DFT results

Pb7S2Se2Te3 in No. 12 was studied in DFT (r2SCAN), where its unit cell dimension a equals 19.46 Å, its b lattice parameter equals 4.422 Å, its cell length c equals 10.83 Å, its density equals 7.890 g cm⁻³, its mean NN distance equals 3.054 Å and its interaxial angle β in the conventional cell equals 111.8 degrees.
the Zr-Co-Sn compound ZrCo2Sn in No. 139 was studied in PBEsol+DMFT, where its maximum PM-phase persistent d-shell moment equals 0.621 μB, its largest instantaneous d-shell moment m_inst equals 1.471 μB and its quasiparticle mass renormalization equals 2.240.
InAlGa2P4 in Amm2 was studied in DFT (PBEsol), where its formation energy from the elements equals -0.4 eV/atom.
BaCu2In in R-3m (on the lattice of BaPt2In) was studied in DFT (PBEsol), where its computed electronic band gap equals 0.0 eV.
Within DFT (r2SCAN), the potassium zirconium oxide KZrO3 in No. 12 is found to have an average distance d_avg from K to the 7 nearest atoms of 2.736 Å.
Within hybrid DFT (HSE06), Ta2SiB in No. 194 (remark: without LO-TO splitting) is found to have a highest-frequency Γ mode without LO–TO splitting of 675 cm^-1.
Within hybrid DFT (HSE06), HgBe5S3Se3 in P3m1 is found to have a density of 4.614 g cm⁻³, a mean NN distance of 2.188 Å, a unit cell dimension a of 3.637 Å, a cell length c of 18.18 Å and a ⟨d⟩ from the Be site to its 4 NNs of 2.203 Å.
the rubidium indium iodide RbIn4I5 in No. 87 (+2.25% (001) biaxial strain, out-of-plane dimension fixed) was studied in DFT (PBEsol) (remark: without LO-TO splitting), where its highest-frequency Γ mode without LO–TO splitting equals 112 cm^-1.
InAlPAs in No. 25 was studied in PET-OMAD-S (machine-learned potential), where its ΘD (elastic) equals 312.9 K.
BaAlSiN3 in P21 was studied in DFT (r2SCAN), where its average electron effective mass equals 0.54 m_e.
Cd2Cu4S3Se3 in No. 156 was studied in DFT (r2SCAN), where its wavenumber of the lowest-lying optical phonon at the Brillouin zone centre (negative if imaginary) equals 23.05 cm^-1.
Within DFT (r2SCAN), the strontium gold telluride SrAu2Te2 in No. 139 is found to have a formation energy from the elements of -0.6 eV/atom.